Computed values

r2SCAN+U run on Tl2BaFe3F12 (C2/m) finished: hole mass (at 21° from the normal to the ab plane) = 12 m_e, hole mass (along b) = 38 m_e
r2SCAN+U run on BaMn2O3 (Immm) finished: hole mass (along b) = 0.64 m_e, hole mass (along a) = 5.1 m_e, hole mass (along c) = 13 m_e
DFT-r2SCAN run on Dy3CuGeSe7 (P63) finished: hole mass (in the ab plane) = 0.67 m_e, hole mass (along c) = 3.2 m_e
DFT-r2SCAN run on Bi5TiNbWO15 (C2) finished: hole mass (along c) = 1.6 m_e, hole mass (along b) = 4.4 m_e
DFT-r2SCAN run on AgZrSi2O7 (C2) finished: hole mass (along b) = 4.0 m_e, hole mass (along [101]) = 4.3 m_e, hole mass (at 19° from [10−1]) = 15 m_e
r2SCAN+U run on LiCrV(PO4)2F2 (P1) finished: hole mass (at 30° from [1−1−1]) = 1.6 m_e, hole mass (at 6° from [11−1]) = 2.1 m_e, hole mass (at 24° from the normal to the bc plane) = 30 m_e
r2SCAN+rVV10 run on lanthanum sulfide chloride (P21/c) finished: hole mass (along c) = 0.56 m_e, hole mass (along b) = 1.8 m_e
DFT-r2SCAN run on BiZnF5 (C2/c) finished: hole mass (normal to the bc plane) = 0.52 m_e, hole mass (along c) = 2.4 m_e, hole mass (along b) = 24 m_e